DFT results

Ti-for-Sc substitution at the Σ11 (113) symmetric [1-10] tilt GB in Al<sub>3</sub>Sc (L1_2), most stable site, one solute atom per 1.11 nm² by r2SCAN => r<sub>min</sub>(Ti–Al) measured from the solute 2.72 angstrom, r<sub>min</sub>(Ti–Sc) measured from the solute 2.94 angstrom, q<sub>Bader</sub> of the Ti solute 0.78 e, Voronoi polyhedral volume of the Ti solute atom 17.2 Å^3
Ti substituting for Ni at the Σ5 (310)[001] symmetric tilt grain boundary in NiAl with the CsCl structure, most stable site, one solute atom per 0.78 nm² by r2SCAN => r<sub>min</sub>(Ti–Al) measured from the solute 2.64 angstrom, r<sub>min</sub>(Ti–Ni) measured from the solute 2.65 angstrom, Hirshfeld magnetic moment of the titanium solute 0.52 μB, Voronoi polyhedral volume of the Ti solute atom 14.9 Å^3
substitutional Ti on Cu sites at the (101)[010] symmetric tilt grain boundary of θ-phase CuAl<sub>2</sub>, most stable site, one solute atom per 0.92 nm² by r2SCAN (remark: a lower structure of the clean boundary exists) => r<sub>min</sub>(Ti–Al) measured from the solute 2.54 angstrom, r<sub>min</sub>(Ti–Cu) measured from the solute 2.98 angstrom, Hirshfeld magnetic moment of the titanium solute 0.00 μB, Voronoi polyhedral volume of the Ti solute atom 16.0 Å^3